Computed values

Within r²SCAN + spin-orbit coupling, Rb2Ag2HfTe4 (C222, no. 21) is found to have a VB spin splitting of 10 meV, a linear spin-splitting coefficient for holes of 0.18 eV Å, a spin splitting ΔCB of 6 meV and a conduction-band spin-splitting coefficient α of 0.21 eV Å.